First-principles data

monoclinic HfO2 (P21/c), Sr on Hf's site next to a vacancy of O, on the O site with 3 Hf neighbours at a mean 2.08 Å, net spin 1 μB at charge -1 and 0 μB at charge -2
functional: HISS
generalized coordinate change ΔQ, charge states -1/-2: 3.02 amu^½ Å
ΔR_max between charge states -1 and -2: 0.17 Å

a free-standing (-101) film of 8 cation layers cut from monoclinic (P21/c) ZrO2, with 4 H2O taken up on each face per 35 Å² cell
functional: one-shot HSE06 on r²SCAN+rVV10 orbitals and geometries
remark: not checked against measurements
energy with respect to the bulk monoclinic (P21/c) phase and isolated H2O at 0 K: -124.0 meV per cation

zircon (ZrSiO4), V_O–Y_Zr pair, 0 charge state, S = 1/2, symmetry close to Cs
functional: r²SCAN on HSE06 geometries
remark: this charge is never the stable one
total net spin on oxygen atoms: 0.33 electrons
total net spin on silicon atoms: 0.55 electrons
total net spin on yttrium atoms: 0.06 electrons
total net spin on zirconium atoms: 0.07 electrons

bare (100)-oriented ZrN surface, ordered monolayer of the amine C8H19N (R-NH2 → RNH2*, R = octyl), surface density 4.77 molecules per nm², 1 in each cell
functional: BEEF-vdW on rev-vdW-DF2 geometries
remark: not checked against measurements
grafting energy per molecule from the vapour onto the ungrafted surface (favourable when negative): -1.21 eV
bare-substrate work function: 2.71 eV

abstraction Al(C2H5)3(g) + O(g) → Al(CH3CH)(C2H5)2(g) + OH(g)
functional: transition-state theory with Eckart tunneling on ωB97M-V//ωB97X-D3(BJ)
remark: in ωB97M-V at 300 °C it's limited by collisions, so only an upper bound; overstated, as the saddle lies below the reactants; the pair may be trapped as a complex
decadic logarithm of the fraction of reactive collisions in the infinite-pressure limit at 100 °C: 0.0
decadic logarithm of the fraction of reactive collisions in the infinite-pressure limit at 200 °C: 0.0
decadic logarithm of the fraction of reactive collisions in the infinite-pressure limit at 300 °C: 0.0
decadic logarithm of the fraction of reactive collisions in the infinite-pressure limit at 400 °C: 0.0

CH3CH(CH2)CH3 dissociation step Al(CH3CH(CH2)CH3)3* → Al(CH3CH(CH2)CH3)2* + CH3CH(CH2)CH3* on Al/Ni-terminated NiAl(110), Cl precoverage 6.1 nm⁻², lateral cell area: 1.64 nm²
functional: harmonic transition-state theory on optB88-vdW//rev-vdW-DF2
remark: the same calculation in rev-vdW-DF2 missed its lab check on clean surfaces' barriers; the layer rearranges into a higher form than its reference, and a lower one may exist; an adsorbed state may be short-lived; it may split as it lands; the saddle has no imaginary mode on a rigid slab; the search may have missed a lower arrangement of the layer; the saddle is mainly another motion than the bond's breaking; may be too fast, as any rise to the separated fragments isn't counted
log10 k_f(200 °C) in s⁻¹: 7.4
log10 k_f(300 °C) in s⁻¹: 8.2
log10 k_f(400 °C) in s⁻¹: 8.8

gaseous CoCp(CO)(py), name: carbonyl(cyclopentadienyl)(pyridine)cobalt
functional: ωB97M-V//ωB97X-D3(BJ)
remark: a ground state's spin is unsure; spin-contaminated
energy of the optimised anion relative to the vertically formed anion: -0.30 eV

amorphous Ga-Zn-O with Ga:Zn = 2:1, O atom (bonded to 2 Ga and 1 Zn; 3.86 Å from the defect) at interstitial H (charge -1; as a hydroxyl; nearest metals Ga at 2.3 Å, Zn at 2.4 Å, Ga at 2.5 Å, Ga at 2.5 Å and Zn at 2.7 Å)
functional: r²SCAN
remark: such values missed their lab check; a learned potential made the glass; metals trap two of the electrons; includes a lasting rearrangement of the glass
C_Q(¹⁷O): 5.46 MHz
EFG asymmetry parameter η: 0.76

initially bare Ge(100), with buckled dimers (p(2×2)), then modified (added F: 1.6 per nm²), recoil ejection of GeF from the surface, kick along the outward normal to the group GeF as a whole, which has 3 Ge-Ge bonds to the surface and whose Ge lies 1.68 Å below the highest atom, 1.28 nm² cell at 0 K, one trajectory after a recoil of 5.713 eV
functional: r²SCAN molecular dynamics
GeF kinetic energy perpendicular to the surface at 176.94 fs: 0.58 eV
GeF kinetic energy perpendicular to the surface at 225.97 fs: 0.40 eV

gaseous SiF(OMe), name: fluoro(methoxo)silicon
functional: G0W0@ωB97X-D3(BJ)//ωB97X-D3(BJ)
electron binding energy of occupied level 7, numbered downward from the highest with degenerate levels taken together: 16.4 eV
electron binding energy of occupied level 8, numbered downward from the highest with degenerate levels taken together: 17.1 eV
electron binding energy of occupied level 9, numbered downward from the highest with degenerate levels taken together: 18.5 eV

gallium nitride (GaN), Mn_Ga–In_Ga pair, charge +1, spin 3/2, about C1 symmetry, nucleus: N with 1 Mn at 1.88 Å and 3 Ga at 1.99 to 2.01 Å, 1.88 Å from the atom with the most spin
functional: HSE
isotropic ¹⁴N hfcc: -3.64 MHz
nitrogen-14 anisotropic hyperfine parameter (A∥ − a)/2: -2.28 MHz
¹⁴N quadrupole coupling constant e²qQ/h: 1.35 MHz
EFG asymmetry parameter η: 0.37
net unpaired spin inside the atomic Voronoi polyhedron: -0.091 electrons
site-projected net spin of s character (PAW sphere): -0.006 electrons

transition state of the gas-phase reaction Hf(CH3O)(MeCp)2(CH3) + Si(O)(OSiH3)2 → Hf(OSi(OSiH3)2(cyclo[C(CH3)CHCHCHCH]))(CH3O)(MeCp)(CH3), singlet path; second reactant: a molecular model of a silanone, which is an Si=O; surface modeled: silica
functional: ωB97X-D3(BJ)
interatomic distance R(Hf-C) of the cleaving bond: 2.49 Å
Mayer bond order for the Hf-C bond being cleaved: 1.15
Hf···O separation in the nascent bond: 2.29 Å
Mayer bond order of the incipient Hf···O bond: 0.34
Si···C separation in the nascent bond: 3.14 Å
Mayer bond order of the incipient Si···C bond: 0.05